a-SiO_x with x = 1.5 (simulation cell: Si<sub>44</sub>O<sub>66</sub>), one HF molecule by r²SCAN+rVV10 (remark: not checked against measurements; the glass is a bond-switching model; in some cells a lower path may be missing) => median permeation activation energy E<sub>P</sub> (5 cells, maximum along the most favorable pathway through the glass, measured from the free gas) 0.06 eV, gas permeation activation barrier with zero-point vibrational energy (free gas to the highest point on the easiest path through the amorphous matrix, median for 5 cells) 0.14 eV, median diffusion barrier over 5 cells (highest point on the lowest-barrier path through the glass, relative to the lowest-energy site) 0.69 eV, E<sub>top</sub> − E<sub>site</sub> for diffusion, ZPE included (highest point of the easiest path through the glass above the lowest-energy site, 5-cell median) 0.70 eV
hydroxylated MgO(111), with 13.1 bridging OH per nm², C atom (bonded to 3 H and C; one of 2 alike) of intact adsorbed ZnEt2, coverage 1.09 per nm² by r²SCAN+rVV10 => minimum C–H bond length 1.09 Å, max. C-H bond distance 1.10 Å, internuclear distance of the carbon-carbon bond 1.53 Å, Δz above the uppermost heavy atom of the adsorbate-free surface 4.3 Å
Si<sub>3</sub>N<sub>4</sub> on polar GaN surfaces, N atom (bonded to 4 Ga at 1.86 to 2.01 Å; 3.2 Å from the defect's centre; 6.0 Å into the GaN from the interface at the N face (000-1) of GaN) at an N vacancy (charge +3; 6.0 Å into the GaN from the interface at the N face (000-1) of GaN) in a stack by HSE06 (remark: one small model of the interface) => IAO-derived net atomic charge q(N) in the ground state -0.84 e
W [Im-3m], ordered alloy with Ta on 1 of 16 W sites, neutral W15Ta cell of symmetry Pm-3m, in tension along [100], other stresses relaxed by RPBE (remark: not checked against measurements; earlier instabilities weren't tested; too small to tell from the k-mesh's error) => ideal tensile strength change (σ<sub>alloy</sub> − σ<sub>host</sub>)/σ<sub>host</sub> 1.3 %
bare α-Al2O3(0001), etch step Cl2(g) → Cl (on 1 Al) + Cl (on 1 O), with the surface's O-Al formed (Cl2 breaking its Cl-Cl bond), 1.37 nm² cell by r²SCAN+rVV10 => zero-point correction to the activation barrier from the adsorbed state -0.01 eV, zero-point correction to the apparent activation barrier, measured from the separated reactants 0.01 eV, ZPVE correction to the adsorption energy before reaction 0.02 eV, difference in zero-point vibrational energy between the product and the separated reactants 0.03 eV
a single P adatom on monolayer 1T-HfS2 by transition-state theory on PBEsol (remark: the same calculation in r2SCAN+rVV10 missed its lab check on barriers; the prefactor is assumed, and may be tenfold off) => hop frequency per pathway in the easiest direction at 25 °C 1.2e+10 s⁻¹, hop frequency per pathway in the easiest direction at 100 °C 5.2e+10 s⁻¹, hop frequency per pathway in the easiest direction at 250 °C 3.1e+11 s⁻¹
the reaction SiH3Cl* → SiH2Cl* + H* on Si-terminated tetragonal MoSi2(112) precovered with 16.9 F per nm², 1.24 nm² cell by rev-vdW-DF2 (remark: not checked against measurements; the surface itself rearranges; the layer rearranges into a higher form than its reference, and a lower one may exist; the layer has a lower arrangement that the search missed; may include a further rebuilding of the surface) => reaction energy relative to isolated adsorbed species, without coadsorbate interactions 1.03 eV
clean InP(110), surface P atom (bonded to 3 In, and to Mo of the adsorbate; 0.3 Å below the adsorbate-free surface's top heavy atom) beside intact adsorbed MoO2Cl2, surface concentration Γ = 0.68 nm⁻² by r²SCAN on r²SCAN+rVV10 geometries => initial-state Bader charge of P (no core hole) -0.84 e, Bader atomic charge q(P) in the core-hole final state, hole charge counted -0.90 e
amorphous In-Ga-Zn oxide (In:Ga:Zn = 5:1:3), O atom (bonded to 2 In and 1 Ga; 3.18 Å from the defect) at an O vacancy with one H 2.5 Å away (charge -1; as H on metal; the missing O was bonded to 3 In and 1 Zn; the metals nearest to the vacant site are In at 1.6 Å, In at 1.8 Å, Zn at 2.7 Å, In at 2.7 Å and In at 3.3 Å) by r2SCAN (remark: not checked against measurements; a learned potential made the glass; metals trap two of the electrons, and in HSE06 such forms are almost never as stable as charge +1; without the cell's charged background, about 0.2 eV higher per unit of positive charge; with the core hole its sign may differ) => initial-state oxygen 1s core-electron binding energy minus its mean value in the film without defects -0.66 eV, initial-state chemical shift of the O 1s XPS binding energy from the same atom's defect-free value -0.32 eV
gaseous NbO2F, name: fluorodioxoniobium by binary-encounter-Bethe (BEB) theory on G0W0 levels//ωB97X-D3(BJ) (remark: not checked against measurements) => total electron ionization (EI) cross-section maximum 8.82 Å², peak position of the electron-impact ionization cross section 96 eV
the product complex of the gas-phase abstraction Rh(Me-amd)(CO)2 + O → Rh(CH3NC(CH3)NCH2)(CO)2 + OH, triplet; Me-amd: N,N'-dimethylacetamidinate by PBE0-D3(BJ)//ωB97X-D3(BJ) (remark: not checked against measurements) => ΔH_298 with respect to the isolated reactants -172.3 kJ mol⁻¹
wurtzite aluminum nitride [P6<sub>3</sub>mc, no. 186], substitutional As impurity at the N site (AsN), overall spin moment 2 μB when the defect charge is +2, 1 μB when it is +1 by DD-r²SCAN (remark: the spin is unsure; from an extrapolated curve; such barriers missed their lab check, and real ones can be far lower) => classical barrier to hole trapping by the defect in charge state +1, from configuration-coordinate curves 0.05 eV
cubic Y2O3 [Ia-3], Bi on Y's site, charge -1, spin 1/2, on the Y site with 6 O at a mean 2.28 Å, about C3 symmetry, nucleus: Y with 6 O at 2.19 to 2.38 Å, 3.56 Å from the atom with the most spin, mean of 3 alike by r²SCAN on HSE06 geometries (remark: this charge is never the stable one) => N↑ − N↓ in the atom's Voronoi cell 0.002 electrons
HfZrO4 [Pc], W on Hf's site next to Y on Zr's site, an ordered alloy, in its lowest form at each charge by HSE06 (remark: the supercell may bias an open shell's anisotropy; not checked against measurements) => defect level E(+1/0) − E<sub>v</sub>, hydrostatic strain with ΔV/V₀ = -1.5% 3.191 eV, defect level E(+1/0) − E<sub>v</sub>, hydrostatic strain with ΔV/V₀ = +1.5% 3.218 eV, ε(+1/0) − E<sub>VBM</sub> at -2% biaxial (001) strain 3.165 eV, Fermi level above E<sub>V</sub> at which the stable charge state changes between +1 and 0, at -1% strain under uniaxial stress along [100] 3.144 eV, Fermi level above E<sub>V</sub> at which the stable charge state changes between +1 and 0, at +1% strain under uniaxial stress along [100] 3.252 eV
polar Pca2₁ phase of HfO<sub>2</sub> with 6.25 cat.% Y and compensating vacancies on 1.56% of O sites, (001) film with ε<sub>xx</sub> = ε<sub>yy</sub> = -1% in the film plane, one Hf<sub>30</sub>Y<sub>2</sub>O<sub>63</sub> SQS supercell, all polar units switched together via the tetragonal phase by PBEsol (remark: the same calculation in r2SCAN+rVV10 missed its lab check; real films switch at far lower fields) => forward intrinsic coercive field (maximum-slope estimate from the switching path) 14.3 MV/cm, E<sub>c</sub> (intrinsic, max. path slope, backward) 12.2 MV/cm
amorphous indium-gallium oxide (2:1 In:Ga), In atom (bonded to 5 O; 2.89 Å from the defect) at interstitial H (charge -1; as H on metal; nearest metals In at 1.8 Å, In at 1.9 Å, In at 2.9 Å, In at 3.0 Å and Ga at 3.7 Å) by LAK on r²SCAN geometries (remark: such values missed their lab check, which had only other elements; a learned potential made the glass; usually not the lowest form at this charge; the sign means little, as η is near 1) => ¹¹⁵In NMR quadrupolar coupling parameter C_Q -332 MHz